Computed values

r²SCAN predicts that Sc3Ru3BP2 [P-62m] has a volume of 14 Å³/atom. HSE gives Ca3Ga3TaSi2O14 [P321] a calculated least direct gap of 5.99 eV, a density of 4.60 g/cm³ and an energy above competing phases of -6 meV/atom. Experimentally, it has a density of 4.63 g/cm³ (langasite type, single crystal, 298 K). r²SCAN predicts that the (211) surface of Ta3Al2C [P4132] has a surface energy of 2.7 J/m2. r²SCAN gives K2Zn(NH2)4 [P21/c] a formation energy of -0.4 eV/atom.